| compound | symmetry | case | experiment | functional | remark | result |
|---|---|---|---|---|---|---|
| Ho2O3 | No. 164 | - | - | HSE06 | not the ground state | magnetization M 1.6 Bohr magnetons per atom |
| PbCaSr2Te4 | No. 10 | - | - | HSE06 | - | calculated width of the largest electronic gap close to EF 2.771 eV; calculated energy gap between occupied and unoccupied states 2.771 eV |
| RbBrCl2 | R-3m | I substituting for Br, 1 in 12 | - | GW (G₀W₀@PBEsol) | - | calculated width of the largest electronic gap close to EF 4.739 eV; calculated energy gap between occupied and unoccupied states 4.739 eV |
| AlNiRuNb | No. 119 | Ir_Ru, 1 in every 8 substituted | - | GGA-PBEsol | - | electronic density of states near the Fermi level (within about 0.4 eV) 0.690 states/eV per atom |
| MgLa4Zn | P4/mmm | neutral Mg vacancy, 24-atom cell, from the pure elements | - | HSE06 | doubtful: it includes the strain energy of another functional's geometry | ΔEf 1.1 eV |
| ordered Sn0.25Si0.75 | No. 115 | neutral Sn_i, 32 atoms per supercell | - | rSCAN | - | calculated energy gap between occupied and unoccupied states 0.000 eV |
| Pt2Se3 | C2/m | neutral Se vacancy (site 2 of 3), 30-atom cell, Se-rich | - | LDA | doubtful: it includes the strain energy of another functional's geometry | ΔEf 2.6 eV |
| Sc3Hf2N4 | C2/m | - | - | GGA-PBEsol | - | electronic density of states near the Fermi level (within about 0.2 eV) 0.317 states/eV per atom |
| Sn3Ni2RhSc3 | No. 189 | - | - | GGA-PBEsol | - | second-order elastic constant C33 119.4 GPa; second-order elastic constant C44 80.01 GPa; νH 0.315; polycrystalline P-wave velocity 5.024 km s⁻¹; S-wave velocity of the polycrystalline material 2.611 km s⁻¹; elastic Debye temperature θD 334.0 K |
| RuY2Ca | No. 123 | (110) slab, thickness t = 7.2 Å | - | rev-vdW-DF2 | doubtful: it includes the strain energy of another functional's geometry | surface energy 1.0 J m⁻² |
| Pb5SSe2Te2 | No. 71 | (100) slab, thickness t = 8.8 Å | - | HSE06 | - | calculated lowest direct band-gap energy E_dir 1.103 eV |
| PtCr | No. 123 | (101) slab, thickness t = 8.7 Å | - | GGA-PBEsol | not the ground state; doubtful: the cells may be in different spin or electronic states, so their differences needn't come from the stated change | spin polarization near the Fermi level 9.37 %; largest single-site spin moment (m_max) 2.374 μ_B |
| Sn3NiPd2La3 | No. 189 | (10-10) slab, thickness t = 6.6 Å | - | HSE12s | - | E_vac − EF 2.6 eV |
| Al3ZnSc3Ge2 | No. 189 | - | - | GGA-PBEsol | without LO-TO splitting | ω_max(Γ) 317 cm⁻¹ |
| Al3PtCo2 | No. 123 | (110) slab, thickness t = 7.9 Å | - | HSE06 | doubtful | E_vac − EF 4.9 eV |
| AuK5Cl4 | No. 12 | - | - | PET-OMat-S+D3(BJ) (machine-learned potential) | - | lowest optical phonon frequency at Γ (imaginary shown as negative) 38.97 cm⁻¹ |
| TiNbMoAl | P4mm | (110) surface, 6.9 Å film | - | v2-sregTM | - | E_vac − EF 4.7 eV |
| Ni2GeO4 | Fd-3m | - | ordered moment = 2.2 μB (cubic, for Ni, 4.2 K) | HSE06 | - | calculated width of the largest electronic gap close to EF 3.721 eV; calculated energy gap between occupied and unoccupied states 3.721 eV; largest single-site spin moment (m_max) 1.737 μ_B |
| ordered Co2Si0.25Ge0.75 | No. 6 | - | - | r²SCAN | doubtful | alloy formation enthalpy from the Pnma parent compounds Co2Si and Co2Ge 5.654 meV atom⁻¹ |
| IrMg2Si2 | No. 127 | (100) slab, thickness t = 12.4 Å | - | HSE12s+SOC | - | calculated energy band gap 0.0 eV |
| SrAg2In5 | Immm | (010) surface, 12.2 Å film | - | r²SCAN | - | mean nearest-neighbor separation 2.892 Å; film thickness (nucleus to nucleus) 11.39 Å; minimum atomic pair distance r_min 2.763 Å |
| ThCs2H2S4 | No. 2 | Br_S (next to 2 Th), 1 in every 16 substituted | - | r2SCAN+D4 | doubtful | total spin magnetic moment of the cell 0.167 μ_B; largest single-site spin moment (m_max) 0.036 μ_B |
| Sn2YMg | No. 121 | neutral v_Mg, 32-atom simulation cell, with respect to the elemental phases | - | HSE06 | doubtful: it includes the strain energy of another functional's geometry | ΔEf 1.5 eV |
| ordered K0.25Na1.75O | No. 156 | - | - | GGA-PBEsol | doubtful | total (electronic + ionic) dielectric constant 6 |